Calculations on O on C's site with added H near the SiO2/4H-SiC(11-20) interface (2.5 Å on the 4H-SiC side of interface 1) with r2SCAN (remark: one site in one model; includes a wider rearrangement of the stack; not checked against measurements) yield a binding energy of H relative to a free H atom (positive if bound), charge state +2 before and after binding of 3.22 eV. Calculations on N_O-H complex near the a-SiO2/a-InGaZnO4 interface (6.5 Å into the a-InGaZnO4 from interface 1) with r2SCAN (remark: one site in one model; the passivant doesn't stay bonded at the defect; includes a wider rearrangement of the stack; an unsure charge correction; not checked against measurements) yield a binding energy of H relative to a free H atom (positive if bound), charge state +2 before and after binding of 3.19 eV. Calculations on oxygen vacancy with incorporated hydrogen near the interface between amorphous HfO2 and the amorphous InGaZnO4 beneath it (6.3 Å into the a-InGaZnO4 from interface 1) with HISS (remark: one site in one model; the passivant doesn't stay bonded at the defect; its depth differs with its charge; not checked against measurements) yield a binding energy of H relative to a free H atom (positive if bound), charge state +1 before and after binding of 4.12 eV. With HSE06, we obtain for the H-decorated V_N near the interface between Si3N4 and the polar Al0.25Ga0.75N surfaces (1.4 Å from interface 1 on the Al0.25Ga0.75N side, metal-face Al0.25Ga0.75N(0001) in contact with Si3N4) (remark: one site in one model; not checked against measurements) a binding energy of H relative to a free H atom (positive if bound), charge state 0 before and after binding of 2.32 eV, a binding energy of H relative to a free H atom (positive if bound), charge state -1 before and after binding of 1.67 eV and a binding energy with respect to free atomic hydrogen for a Fermi level at the Al0.25Ga0.75N conduction-band edge (positive means favourable) of 2.08 eV. With r2SCAN, we obtain for the H-decorated V_N near the interface between Si3N4 and the polar GaN surfaces (interface 1 between GaN (Ga face, (0001)) and amorphous Si3N4, 1.2 Å into the Si3N4) (remark: one site in one model; the passivant doesn't stay bonded at the defect; not checked against measurements) a binding energy of H relative to a free H atom (positive if bound), charge state +2 before and after binding of 3.90 eV, an energy cost of removing the bound H as a free atom with the Fermi energy at the valence band edge Ev of GaN of 3.39 eV and a H binding energy relative to the gas-phase atom (positive when bound, EF midway between the VBM and CBM of GaN) of 2.70 eV.